Calculated properties

Compound, Space group, Case, Theory, Remark, Result
tetragonal YRhAl5, #123, "V_Al^{0} defect (12-fold site), 56-atom supercell, elemental reference states", PBEsol, doubtful, defect formation enthalpy ΔH_f 2.19 eV
tetragonal NbRhPtCu, #119, -, PBEsol, -, stiffness matrix element C13 206.4 GPa; stiffness matrix element C33 366.9 GPa; stiffness matrix element C44 121.1 GPa; polycrystalline Poisson's ratio ν (Hill average) 0.324; aggregate compressional wave velocity V_P 5.389 km s⁻¹; transverse elastic wave velocity in the polycrystal 2.749 km s⁻¹